Computed values

Calculations on gaseous IrMeF (name: fluoro(methyl)iridium) with B2GP-PLYP-D3(BJ)//ωB97X-D3(BJ) (remark: not checked against measurements; a ground state's spin is unsure; spin-contaminated) yield a vertical photodetachment energy of the anion in its rearranged form of 2.84 eV.